DFT results

O4SiTi (No. 109) by MACE-MPA-0 (machine-learned potential) -> incompressibility 244 GPa
Sc7Hf2 (P-31m) by DFT-PBEsol -> incompressibility 63 GPa
Ag2GaBO4 (I-4) by DFT-PBEsol -> incompressibility 154 GPa
CuNiPd4Sn2 (No. 47) by DFT-HSE06 -> incompressibility 155 GPa
Cl4Cu6SSe3 (No. 146) by MACE-MPA-0 (machine-learned potential) -> incompressibility 38 GPa
Ca2Se4Sn (No. 55) by DFT-PBEsol -> incompressibility 50 GPa
K2Pb2Ge2O7 (P-3) by DFT-r2SCAN -> incompressibility 45 GPa
Ag4Au4Cu2Mn (No. 8) by MACE-MPA-0 (machine-learned potential) -> incompressibility 107 GPa